{"compound": "tetragonal In2Ga2La2O", "space_group": "#139", "method": "SevenNet-l3i5 (machine-learned potential)", "remark": "without LO-TO splitting", "highest phonon wavenumber at q = 0 (without LO–TO splitting) [cm⁻¹]": 444}
{"compound": "monoclinic NiMn2PdPt2Co2", "space_group": "#12", "method": "r²SCAN+rVV10", "cell volume per atom [Å³ per atom]": 13}